First-principles data

1. melt-quenched amorphous InGaZnO4 (quench rate 3 K/ps), In atom (bonded to 6 O; 2.78 Å from the defect) at interstitial H (charge +1; as a hydroxyl; nearest metals Zn at 2.3 Å, Ga at 2.4 Å, In at 2.5 Å, In at 2.8 Å and Zn at 3.0 Å): LAK on r2SCAN geometries (remark: such values missed their lab check, which had only other elements; a learned potential made the glass; includes a lasting rearrangement of the glass) ¹¹⁵In nuclear quadrupole coupling constant (C_Q) 162 MHz